First-principles data

When Cs3GaOS2 in P21/c is calculated with r²SCAN, the formation energy from the elements is -1.51 eV atom⁻¹.

We ran r²SCAN on NbTiDyO₆ in P2₁/c and found that its formation energy from the elements is -3.43 eV atom⁻¹.

We ran r²SCAN on a (012) slab of Be₄Hf₃LuGe₄ in Fmm2 and found that its γ_surf is 1.71 J m-2.

When HfMg₄N₄ in P4̄3m is calculated with r²SCAN, the conduction-band density of states effective mass is 0.45 m₀, the density of states effective mass of holes mdh is 3.59 m₀, the smallest vertical gap to the next band up among states near the conduction band edge is 0.36 eV, the lightest principal electron mass is 0.49 m₀, the maximum directional electron effective mass is 0.49 m₀ and the energy of the lowest opposite-spin conduction state above the conduction band minimum is 0.00 eV.